Calculated properties

Formula & Space group & Case & Theory & Remark & Result \\
\hline
Be35AuO36 & P3m1 & - & r2SCAN & - & formation energy from the elements -2.82 eV/atom \\
YCu₄Al₈ & No. 139 & - & r2SCAN & - & net magnetization 0.00 μ_B/atom \\
BaEuZr₂O₆ & No. 123 & - & HSE06 & the magnetic order is undecided & net magnetization 0.70 μ_B/atom \\
La₂GaSb₄ & No. 115 & - & r2SCAN+rVV10 & - & B0 59 GPa \\
EuCu & No. 62 & - & r2SCAN & - & density ρ 7.22 g/cc; energy relative to the most stable decomposition products -15 meV per atom; E_coh 3.16 eV/atom; DOS at EF 0.63 per eV per atom \\
SrLa₈Ir₅ & No. 12 & - & r2SCAN & - & density ρ 7.58 g/cc; energy relative to the most stable decomposition products 15 meV per atom; E_coh 5.59 eV/atom; DOS at EF 0.75 per eV per atom \\
K₂ZrGe₂O₇ & No. 15 & neutral O vacancy & HSE06 & - & M_tot(with vacancy) − M_tot(pristine) 0.00 μB \\
CrSe2 & P-3m1 & - & vdW-DF-cx & - & density ρ 5.99 g/cc; energy relative to the most stable decomposition products 44 meV per atom; DOS at EF 0.26 per eV per atom \\
Mn₂B₃(010) surface & No. 63 & no spin & r2SCAN & - & specific surface energy 2.43 J m-2 \\
BaAl₂Ti₂O₈ & No. 15 & - & r2SCAN & - & net magnetization 0.00 μ_B/atom \\
CsHg & No. 2 & - & r2SCAN+rVV10 & - & atomic volume 45.6 Å³ per atom \\
BaTa₆O₁₆ & No. 38 & - & r2SCAN & no self-trapped carrier was found & self-trapping energy EST for electrons 0.00 eV \\
TiVC & I-42d & interstitial F & r2SCAN & - & interstitial fluorine binding energy 2.85 eV; ΔV on adding one F atom 4.8 Å3; total magnetic moment of the cell with one extra F atom relative to the pristine cell 0.00 μB \\
LaCuW2O8 & P-1 & - & DD-r2SCANH with spin-orbit coupling & - & calculated energy gap 3.11 eV \\
HgZn2Te3 & Cc & - & evGW0 & - & calculated energy gap 1.66 eV \\
Ag16ScGa15Se24S8 & P1 & - & HSE06 & - & formation energy from the elements -0.63 eV/atom \\
GdFeO3-type TbVO₃(121) surface & - & - & r2SCAN+U & - & adsorption energy of atomic hydrogen on a surface anion -0.21 eV \\
MgTi₄N₅ & No. 71 & - & r2SCAN & - & density ρ 4.99 g/cc; energy relative to the most stable decomposition products 7 meV per atom; E_coh 6.24 eV/atom; DOS at EF 0.30 per eV per atom \\
Sc6MoO12 & R-3 & - & TASK & - & calculated TASK lowest direct band gap minus fundamental band gap 0.11 eV \\
Cr8Hf7VF48 & I4/mmm & - & r2SCAN+U & the magnetic order is undecided & largest atomic magnetic moment 3.13 μB; magnetization 0.03 T; spin polarization ratio at the Fermi energy (absolute value) 18 %; energy advantage of parallel spin alignment over the best alternative arrangement -5 meV per magnetic atom \\
Co2Si3 & P63/mmc & no spin & r2SCAN & - & density ρ 5.36 g/cc; E_coh 4.97 eV/atom; DOS at EF 0.37 per eV per atom \\
MgSnP2 & I-42d & - & r2SCAN+rVV10 & - & density ρ 3.43 g/cc; energy relative to the most stable decomposition products -4 meV per atom; E_coh 3.50 eV/atom \\
Fe₂BP₃O₁₂ & No. 176 & - & r2SCAN+U & - & formation energy from the elements -2.33 eV/atom \\
Ag₈RuV₇F₄₈ & No. 148 & - & r2SCAN & - & atomic volume 14.0 Å³ per atom \\